First-principles data

We ran PET-OMat-S (machine-learned potential) on In3Ga3PAs5 (Pmm2, no. 25) and found that its Debye temperature from elastic constants is 272.3 K. When Ca2Hg2CTe (P-6, no. 174) is calculated with PBE, the unit cell dimension a is 7.759 Å, the c is 8.485 Å, the crystal density is 6.993 g/cm^3 and the average nearest-neighbour interatomic distance is 2.822 Å. We ran MACE-MPA-0 (machine-learned potential) on La2CoSiO6 (P4/mmm, no. 123) and found that its lowest zone-centre optic mode frequency (negative when imaginary) is -164.7 cm⁻¹. We ran LDA on Ti2Pt2GeSi (P-4m2, no. 115) (+1.5% (001) biaxial strain) and found that its E_strained − E_unstrained is 4.872 meV atom⁻¹ and its average in-plane normal stress (+ tensile, − compressive) is 3.126 GPa.